{"compound": "amorphous Si3N4 surface with 4.3 NH2 nm⁻² and 4.3 NH nm⁻²", "system": "bis(ethylcyclopentadienyl)ruthenium adsorbed on a full inhibitor layer of HCOOH (bound by HCOOH + NH2* → CHO2* + NH3; 4.3 per nm²), less one molecule per cell,, cell footprint 1.16 nm²", "method": "r2SCAN+rVV10", "remark": "not checked against measurements; crowded by its periodic images; one patch of a glass that a learned potential made; the slab has a lower form", "molecular adsorption energy (negative if bound) [eV]": -1.04}
{"compound": "a-TiO2 with an OH site density of 4.1 sites/nm²", "system": "MoO2Cl2 adsorbed, cell footprint 1.46 nm²", "method": "HSE06-D3(BJ)//r2SCAN+rVV10", "remark": "not checked against measurements; one patch of a glass that a learned potential made", "molecular adsorption energy (negative if bound) [eV]": -1.43}
{"compound": "bare W(110) surface", "system": "AlCl3 adsorbed on a full inhibitor layer of aniline (bound by aniline → C6H6N* + ½ H2; 2.0 per nm²), cell footprint 1.48 nm²", "method": "r2SCAN+rVV10", "remark": "not checked against measurements", "molecular adsorption energy (negative if bound) [eV]": -2.78}
{"compound": "TiN(111) surface with 1 ML of F at the lattice positions of the next N layer", "system": "(dimethylamino)trimethylsilane adsorbed, cell footprint 0.93 nm²", "method": "optB88-vdW//r2SCAN+rVV10", "remark": "not checked against measurements", "molecular adsorption energy (negative if bound) [eV]": -0.65}
{"compound": "Si0.5Ge0.5(100)-(2×1), with one Cl on each dimer atom", "system": "methylsilane adsorbed, 1.22 nm² cell", "method": "r2SCAN+rVV10", "remark": "not checked against measurements; one random arrangement of the alloy", "molecular adsorption energy (negative if bound) [eV]": -0.20}
{"compound": "a-Al2O3 with an OH site density of 7.2 sites/nm²", "system": "(tert-butyl)phosphine adsorbed, cell footprint 1.11 nm²", "method": "rev-vdW-DF2//r2SCAN+rVV10", "remark": "not checked against measurements; one patch of a glass that a learned potential made; the slab has a lower form", "molecular adsorption energy (negative if bound) [eV]": -0.86}
{"compound": "methylated amorphous SiO2 as a model for SiOCH, with 2.8 Si–CH3 nm⁻² and 1.4 OH nm⁻²", "system": "WF6 adsorbed, cell footprint 1.45 nm²", "method": "rev-vdW-DF2//r2SCAN+rVV10", "remark": "not checked against measurements; one patch of a glass that a learned potential made; the slab may have a lower form", "molecular adsorption energy (negative if bound) [eV]": -0.38}
{"compound": "hydroxylated m-ZrO2(-111) surface (4.5 bridging OH/nm²)", "system": "bis(ethylcyclopentadienyl)ruthenium adsorbed on a full inhibitor layer of acetic acid (bound by AcOH + OH* → C2H3O2* + H2O; 4.5 per nm²), less one molecule per cell,, cell footprint 1.33 nm²", "method": "optB88-vdW//r2SCAN+rVV10", "remark": "not checked against measurements", "molecular adsorption energy (negative if bound) [eV]": -1.30}
{"compound": "bare Mo(110) surface", "system": "tetrakis(dimethylamido)hafnium adsorbed on a full inhibitor layer of trimethoxy(propyl)silane (bound by Si(nPr)(OMe)3 → SiC5H13O2* + CH2O* + ½ H2; 2.0 per nm²), cell footprint 1.54 nm²", "method": "r2SCAN+rVV10", "remark": "not checked against measurements", "molecular adsorption energy (negative if bound) [eV]": -0.79}
{"compound": "a-HfO2 with an OH site density of 6.7 sites/nm²", "system": "(cyclopentadienyl)tris(dimethylamido)hafnium adsorbed on a full inhibitor layer of methanethiol (bound by MeSH + OH* → CH3S* + H2O; 3.3 per nm²), less one molecule per cell,, cell footprint 1.19 nm²", "method": "optB88-vdW//r2SCAN+rVV10", "remark": "not checked against measurements; one patch of a glass that a learned potential made", "molecular adsorption energy (negative if bound) [eV]": -1.45}
{"compound": "Si(100)-(2×1):Cl with one Cl per dimer atom", "system": "SnCl4 adsorbed, cell footprint 1.18 nm²", "method": "r2SCAN+rVV10", "remark": "not checked against measurements", "molecular adsorption energy (negative if bound) [eV]": -0.33}
{"compound": "bare Ru(0001)", "system": "HfCl4 adsorbed on a full inhibitor layer of N,N-dimethylaniline (bound by PhNMe2 → C8H10N* + ½ H2; 1.9 per nm²), 1.57 nm² cell", "method": "r2SCAN+rVV10", "remark": "not checked against measurements", "molecular adsorption energy (negative if bound) [eV]": -0.70}